First-principles data

With rVV10, we obtain for monoclinic TiVCl$_{6}$ in C2/m, No. 12 (remark: doubtful) a computed maximum gap around the Fermi energy of 0.365 eV.
Calculations on tetragonal Pb$_{7}$SSe$_{4}$Te$_{2}$ in I4mm, No. 107 with GW (G0W0@r2SCAN) yield a computed maximum gap around the Fermi energy of 0.738 eV and a computed energy separation between the highest filled and lowest empty states of 0.738 eV.
Calculations on sulfur substituting for oxygen ($\mathrm{S_{O}}$) (3-fold site) in hexagonal BaSi$_{4}$O$_{9}$ in P-6c2, No. 188 (1 in 18) with DSH yield a computed maximum gap around the Fermi energy of 6.977 eV and a computed energy separation between the highest filled and lowest empty states of 6.977 eV.
Calculations on monoclinic MgHgZn$_{4}$Te$_{6}$ in Cm, No. 8 with HSE06 hybrid DFT yield a computed maximum gap around the Fermi energy of 1.659 eV and a computed energy separation between the highest filled and lowest empty states of 1.659 eV.
With HSE06 hybrid DFT, we obtain for Fe substituting for Co (site 1 of 2) in LiCoSO4F in P-1 (1 in 4) (remark: doubtful) a computed maximum gap around the Fermi energy of 3.365 eV.
With HSE06 hybrid DFT, we obtain for a neutral phosphorus vacancy ($\mathrm{V_{P}}$) (site 2 of 5) in rhombohedral Ga$_{8}$P$_{5}$As$_{3}$ in R3m, No. 160 (48-atom cell) a computed maximum gap around the Fermi energy of 0.372 eV and a computed energy separation between the highest filled and lowest empty states of 0.000 eV.
With DFT (PBEsol), we obtain for a neutral silicon vacancy ($\mathrm{V_{Si}}$) (site 2 of 2) in monoclinic Si$_{2}$GeN$_{4}$ in P2$_{1}$/m, No. 11 (28-atom cell) (remark: doubtful: the cell isn't fully relaxed) a computed maximum gap around the Fermi energy of 2.837 eV and a computed energy separation between the highest filled and lowest empty states of 0.000 eV.
With DFT-LDA, we obtain for cadmium substituting for indium ($\mathrm{Cd_{In}}$) in rhombohedral YTl$_{2}$InBr$_{6}$ in R3, No. 146 (1 in 4) a computed maximum gap around the Fermi energy of 1.409 eV and a computed energy separation between the highest filled and lowest empty states of 0.000 eV.